DFT results

Crystal; Space group; Case; Functional; Remark; Result
cubic nickel disilicide; Fm-3m; Ni vacancy (V_{Ni}); RPBE + dilute-defect thermodynamics with r2SCAN vibrations; "the same calculation in r2SCAN missed its lab check on diffusion in compounds; which defect holds an off-stoichiometry is unsure"; "base-10 logarithm of the equilibrium number of defects per lattice site at 400 °C in the stoichiometric compound -5.2; base-10 logarithm of the equilibrium number of defects per lattice site at 400 °C in off-stoichiometric material with 0.2 at.% excess nickel -7.2; base-10 logarithm of the equilibrium number of defects per lattice site at 400 °C in off-stoichiometric material with 0.2 at.% excess silicon -2.6"
cubic osmium monosilicide; Pm-3m; antisite Si on the Os sublattice (Si_{Os}); PBEsol + dilute-defect thermodynamics with r2SCAN vibrations; "not checked against measurements; uses lower magnetic states in which it wasn't relaxed"; "base-10 logarithm of the equilibrium number of defects per lattice site at 400 °C in the stoichiometric compound -23.0; base-10 logarithm of the equilibrium number of defects per lattice site at 400 °C in off-stoichiometric material with 0.2 at.% excess osmium -35.7; base-10 logarithm of the equilibrium number of defects per lattice site at 400 °C in off-stoichiometric material with 0.2 at.% excess silicon -10.3"
cubic AlSc; Pm-3m; antisite Al on the Sc sublattice (Al_{Sc}); RPBE + dilute-defect thermodynamics with r2SCAN vibrations; not checked against measurements; "base-10 logarithm of the equilibrium number of defects per lattice site at 400 °C in the stoichiometric compound -5.6; base-10 logarithm of the equilibrium number of defects per lattice site at 400 °C in off-stoichiometric material with 0.2 at.% excess aluminum -2.7; base-10 logarithm of the equilibrium number of defects per lattice site at 400 °C in off-stoichiometric material with 0.2 at.% excess scandium -8.2"
RhSi; Pnma; interstitial Si, in an open site, not as a dumbbell, lowest such form found; PBEsol + dilute-defect thermodynamics with r2SCAN vibrations; not checked against measurements; "base-10 logarithm of the equilibrium number of defects per lattice site at 400 °C in the stoichiometric compound -21.0; base-10 logarithm of the equilibrium number of defects per lattice site at 400 °C in off-stoichiometric material with 0.2 at.% excess rhodium -30.1; base-10 logarithm of the equilibrium number of defects per lattice site at 400 °C in off-stoichiometric material with 0.2 at.% excess silicon -12.1"
TiSi2; Cmcm; Si on Ti's site; RPBE + dilute-defect thermodynamics with r2SCAN vibrations; not checked against measurements; "base-10 logarithm of the equilibrium number of defects per lattice site at 400 °C in the stoichiometric compound -15.2; base-10 logarithm of the equilibrium number of defects per lattice site at 400 °C in off-stoichiometric material with 0.2 at.% excess silicon -9.8; base-10 logarithm of the equilibrium number of defects per lattice site at 400 °C in off-stoichiometric material with 0.2 at.% excess titanium -25.9"
hexagonal WAl5; P6322; Al vacancy (V_{Al}), .2. site of multiplicity 6; r2SCAN + dilute-defect thermodynamics with r2SCAN vibrations; this method missed its lab check on diffusion in compounds; "base-10 logarithm of the equilibrium number of defects per lattice site at 400 °C in the stoichiometric compound -10.1; base-10 logarithm of the equilibrium number of defects per lattice site at 400 °C in off-stoichiometric material with 0.2 at.% excess aluminum -11.4; base-10 logarithm of the equilibrium number of defects per lattice site at 400 °C in off-stoichiometric material with 0.2 at.% excess tungsten -8.5"
Al2Ca; Fd-3m; Ca vacancy; r2SCAN + dilute-defect thermodynamics with r2SCAN vibrations; this method missed its lab check on diffusion in compounds; "base-10 logarithm of the equilibrium number of defects per lattice site at 400 °C in the stoichiometric compound -11.4; base-10 logarithm of the equilibrium number of defects per lattice site at 400 °C in off-stoichiometric material with 0.2 at.% excess aluminum -6.9; base-10 logarithm of the equilibrium number of defects per lattice site at 400 °C in off-stoichiometric material with 0.2 at.% excess calcium -17.8"